We ran DFT-r2SCAN on monoclinic LaMn6CoO12 (space group C2/m) and found that its maximum site-projected spin moment is 3.910 μ_B.
We ran DFT-HSE06 on cesium hexaiodostannate(IV) double perovskite (ε_[001] = -1%, uniaxial) and found that its calculated VBM–CBM gap is 0.7 eV.